Simulation summary

amorphous MoO3 with 4.1 OH per nm² (a model of molybdenum's native oxide), reaction Ru(dmbd)(CO)3 → C9H9O3Ru* + H* (by C-H scission; Ru(dmbd)(CO)3 = tricarbonyl(2,3-dimethylbutadiene)ruthenium), 1.46 nm² cell by r2SCAN+rVV10 (remark: this method missed its lab check on barriers; from a constrained structure, not a true saddle; one patch of a glass that a learned potential made) => apparent activation energy relative to the separated reactants 0.46 eV
NbO2(OH)(g) dissociating to NbO2(g) and OH(g) by r2SCAN-D4//ωB97X-D3(BJ) (remark: not checked against measurements) => bond strength (BDE, 0 K) 4.84 eV
bare Ru(0001), reaction BuSH → SBu* + H* (by S-H scission; BuSH = butanethiol), 1.01 nm² cell by r2SCAN+rVV10 (remark: not checked against measurements) => energy of the adsorbed products relative to the separated reactants -3.55 eV
initially bare α-Al2O3(0001), after adsorbing 15.3 HF per nm², 1.37 nm² cell by r2SCAN+rVV10 (remark: a rebuilt layer, which a real surface needn't reach) => E_VBM − E_vac of the slab -7.72 eV, lowest empty electronic level of the slab, measured from vacuum -2.38 eV
ion-pair production in the gas phase (e + W(CO)4(PF3) → CO⁺ + W(CO)3(PF3)⁻ + e) by r2SCAN-D4//ωB97X-D3(BJ) (remark: not checked against measurements) => E_th (thermochemical, 0 K) 13.70 eV
gaseous MgCl(OH)⁺, doublet, cation of: chloro(hydroxo)magnesium by ωB97X-D3(BJ) => r(Mg-Cl) 2.192 Å, r(Mg-O) 1.852 Å, bond angle ∠(Cl–Mg–O) 78 deg
pair of neutral Ar and I atoms in vacuum, lowest electronic state found, positive if the I end is positive by scalar-relativistic r2SCAN => dipole moment at R = 3.25 Å -0.52 D, dipole moment at R = 3.5 Å -0.32 D
first transition state for W–O bond cleavage in WO2(OH)-OWO2OH (WO3 cluster model) by HCl in water, 3 further explicit waters, etchant at 1 mol/L, its parts already together, a path on which the metal first binds the new group; at this point: W-Cl forms by B3LYP-D4/C-PCM => W(central)–O(leaving) bond length 1.866 Å, unsigned wavenumber of the imaginary mode 57 cm-1, forming W–Cl bond distance 3.272 Å, attack angle relative to the bond to the leaving group 75 deg
baddeleyite-type hafnia, complex formed by a silicon-on-hafnium substitution and a lutetium-on-hafnium substitution, charge -1, C1 symmetry, atom: the defect's Si, with 4 O as neighbours by r2SCAN => highest single-atom vibrational wavenumber with all other atoms frozen 628 cm-1, ν̃_E (intermediate-stiffness axis, all other atoms fixed) 602 cm-1, single-atom vibrational frequency in the softest direction with all other atoms frozen 531 cm-1
α-gallium nitride, fluorine at an interstitial site, charge -1, C3v symmetry, local vibrational mode: the 3rd highest of 4 found about its light atoms, 2-fold degenerate, in a phonon gap by RPBE at r2SCAN's lattice (remark: its lab check passed, but had no case like this; further local modes may be missing) => harm. freq. 398 cm-1
amorphous InGaZnO4 of low density (5.24 g/cm³), Zn atom (bonded to 5 O at 2.01 to 2.18 Å), defect-free, quenched sample 6 by r2SCAN with semicore states (remark: such values missed their lab check; a learned potential made the glass) => nuclear quadrupole coupling constant C_Q of ⁶⁷Zn 18.4 MHz
gaseous Rh(Me-amd), name: (N,N'-dimethylacetamidinato)rhodium by ωB97M-V//ωB97X-D3(BJ) (remark: a ground state's spin is unsure) => rhodium 5s content of the orbital containing the added electron in the relaxed negative ion 71 %, nitrogen 2p content of the orbital containing the added electron in the relaxed negative ion 5 %, residual weight of the relaxed anion's extra-electron orbital after projecting out the occupied free-atom shells 20 %, RMS radius of the excess-electron orbital in the relaxed anion 2.7 Å
TiN(001)/a-HfO2/TiN(001) (+5.2 O/nm²), O atom (bonded to 2 Hf at 2.05 to 2.07 Å and 1 Ti at 2.13 Å; 2.4 Å from the defect's centre; 2.1 Å into the amorphous HfO2 from the electrode's outer plane) at interstitial O (1.5 Å into the amorphous HfO2 from the electrode's outer plane) in a stack by PBEsol ΔSCF on r2SCAN geometries (remark: atoms' shifts narrowly missed their lab check; one small model of the interface; the stack has a lower, rebuilt form; includes a wider rearrangement of the stack; atoms move off their sites) => O 1s binding energy shift with respect to the same atom without the defect -0.49 eV, O 1s binding-energy shift excluding final-state screening, vs. the same atom with no defect -0.69 eV, core-hole screening contribution to the O 1s shift with respect to the same atom in the absence of the defect 0.20 eV
reaction cyclo[CH2CH2CHCHCH]* → CpH* + H* on Ni/Si-terminated NiSi(010) (axes b < a < c) by r2SCAN+rVV10//rev-vdW-DF2 (remark: the same calculation in rev-vdW-DF2 missed its lab check) => intrinsic activation energy of the surface step, from the adsorbed reactant 0.34 eV
w-Al0.67Sc0.33N:Ga with Ga at 33.3% of cation sites, stress-free, one quasi-random Sc16Al16Ga16N48 cell, uniform polarization reversal through the layered hexagonal structure by r2SCAN+rVV10 => half the switched polarization along c 114.6 μC cm⁻², mean displacement of the anion sublattice relative to the cation sublattice 1.125 Å, anion effective charge Z_eff averaged over its displacement -3.02 e
layered hexagonal (held flat) AlN with La on 8.33% of the cation sites, stress-free, one quasi-random Al44La4N48 cell by LDA (remark: not checked against measurements) => a lattice parameter 3.355 Å, lattice parameter c 4.272 Å
AlMe2(OiPr) adsorbed on Si(110), with one H on each top Si atom, coverage 0.80 per nm², intact by r2SCAN+rVV10 in VASP (remark: not checked against measurements; counts from the monomer, though the vapour can be largely dimers) => adsorption energy (negative if bound) -0.56 eV
*SiI2CH2CHCH2 → *CH2CHCH2 + *SiI2 on the Si-terminated (111) facet of CoSi2 by RPBE//rev-vdW-DF2 => intrinsic activation energy of the surface step, from the adsorbed reactant 0.44 eV
equilibrium [IrCl3(H2O)3](aq) + Cl⁻(aq) ⇌ [IrCl4(H2O)2]⁻(aq) + H2O by DLPNO-CCSD(T)/CBS//B3LYP-D4 plus ωB97M-V/SMD solvation with no outer waters (remark: the same calculation in ωB97M-V/SMD missed its lab check; the method's mean absolute error on like measurements is 9.5 log units) => log10 of the association constant at 25 °C 9.6
α-beryllium oxide, molybdenum-on-beryllium substitution by HSE06 => nearest-neighbour Mo–O distance, charge state -2 2.10 Å, Δr(Mo) from the lattice site, q = -2 0.46 Å, nearest-neighbour Mo–O distance, charge state -3 2.09 Å, Δr(Mo) from the lattice site, q = -3 0.42 Å, nearest-neighbour Mo–O distance, charge state -4 2.01 Å, Δr(Mo) from the lattice site, q = -4 0.22 Å
F/NH-terminated β-Si3N4(0001) (6.0 F/nm², 6.0 NH/nm²), etch step (*N)2(*NH)SiF + CHF3(g) → (*N)2SiF2···*NH(CHF2) (CHF3 adding across the Si-N back bond (to *NH)), 1.50 nm² cell by r2SCAN+rVV10 (remark: this method missed its lab check on barriers) => reaction barrier measured from the adsorbed initial state 3.65 eV, E_TS (relative to separated reactants) 3.30 eV, activation energy of the reverse reaction 0.50 eV, overall activation barrier ΔE‡ (largest uphill difference between any state and a subsequent one) 3.65 eV
Pca2₁ Hf0.5Zr0.5O2 with 6.25% La on cation sites, compensated by vacancies on 1.56% of O sites, clamped to the polar phase's (001) plane at -1% biaxial strain, in its own lowest orientation, one quasi-random Hf15Zr15La2O63 cell by HSE06 on r2SCAN+rVV10 geometries (remark: not checked against measurements) => top of the occupied states relative to that of the polar orthorhombic Pca2_1 film, anion-aligned 0.00 eV, conduction band minimum relative to that of the polar Pca21 film (aligned at the anions) 0.00 eV
C–N bond scission of adsorbed CN to C* and N* on Ni(111) by optB88-vdW//rev-vdW-DF2 (remark: the same calculation in rev-vdW-DF2 missed its lab check) => intrinsic activation energy of the surface step, from the adsorbed reactant 1.90 eV
orthorhombic Hf0.5Zr0.5O2 slab between the (111) surfaces of two TiN electrodes, O atom (bonded to 2 Zr at 2.14 to 2.37 Å and 2 Hf at 2.14 to 2.15 Å; 3.3 Å from the defect's centre; 3.9 Å into the orthorhombic Hf0.5Zr0.5O2 from the electrode's outer plane that the polarization points away from) at N on O's site (1.4 Å outside the electrode's outer plane that the polarization points away from) in a stack by r2SCAN (remark: one small model of the interface; the stack's own moments are left out) => ground-state Bader charge of O -1.37 e, electron gain Δn at the core-hole site (bands within ~1 eV of E_F) 0.00
interstitial H near the interface of pseudomorphic Ge on Si(001), 2.7 Å into the Si from interface 1, bonded to 1 Ge + 1 Si at charge +1, bonded to 1 Si at charge -1 by HISS (remark: one site in one model; one charge is only metastable; its depth differs with its charge; the same calculation in HSE06 missed its lab check) => (+1/-1) charge transition level above the Ge VBM -0.04 eV
amorphous SiO2 with 4.1 Si-CH3 per nm², N atom (in a molecule with no bond to the surface; bonded to 2 C and Hf; one of 3 alike) of intact adsorbed HfCp(NMe2)3, coverage 0.69 per nm² by r2SCAN+rVV10 (remark: one small patch, and a learned potential made the glass) => bonded N–C distance 1.45 Å, bonded N–Hf distance 2.04 Å, Δz above the uppermost heavy atom of the adsorbate-free surface 0.4 Å
amorphous InGaZnO_x (In/Ga/Zn molar ratio 5/1/6), O atom (neighbours Ga at 1.82 Å (which has 4 O), Zn at 1.87 Å (4 O), Zn at 1.95 Å (5 O); 2.42 Å from the defect) at interstitial H (charge 0; as H on metal; nearest metals Zn at 1.6 Å, Zn at 1.8 Å, Zn at 2.4 Å, Zn at 3.2 Å and Zn at 3.3 Å) by r2SCAN (remark: a learned potential made the glass; the structure isn't a minimum in HSE06; this form is never the stable one in HSE06) => A_iso(¹⁷O) -29.1 MHz, smallest-magnitude ¹⁷O A-tensor principal component -7.3 MHz, ¹⁷O hyperfine tensor eigenvalue of second-largest magnitude -7.7 MHz, ¹⁷O hyperfine tensor eigenvalue of greatest magnitude -72.4 MHz
single Nb-for-Ru substitution 1.3 Å under the terminating Al plane of RuAl(100) by rev-vdW-DF2 (remark: this method missed its lab check on pure metals) => ΔE_sub (Nb from Nb(s), Ru to Ru(s)) 1.44 eV, segregation energy relative to the equivalent site 4.3 Å below the surface (negative if this site is favored) 0.94 eV
C at the asymmetric 33.6° grain boundary (-2 -13 5)/(-3 -3 2) (Σ33) in bcc Mo, lowest arrangement found, 5.73 solute atoms per nm² by RPBE (remark: not checked against measurements; a lower structure may exist) => average E_seg per solute atom with respect to the preferred site in bulk Mo, negative if bound -2.04 eV
gaseous FeCpEt(CO)⁻, doublet, rearranged, anion of: carbonyl(cyclopentadienyl)(ethyl)iron by ωB97M-V//ωB97X-D3(BJ) => quartet-state electronic energy with respect to the doublet state 0.40 eV
electron-impact cracking of BCl(NH2) gas to BCl⁺ + NH2 + 2e⁻ by r2SCAN-D4//ωB97X-D3(BJ) (remark: not checked against measurements) => E_th (thermochemical, 0 K) 13.87 eV
a Si dangling bond (backed by two Si and one O) near the interface of Hf0.5Zr0.5O2/SiO2 on Si(001), 0.5 Å into the Si from interface 4, the lower (001) face of Si against SiO2, total charge 0, reaction: Si• + H2 → Si-H + H by HISS (remark: one path at one site in one model; the released atom ends up bonded, not free; the same calculation in HSE06 missed its lab check) => activation energy of the forward reaction 0.99 eV, activation energy of the reverse reaction 1.47 eV, ΔE_rxn -0.48 eV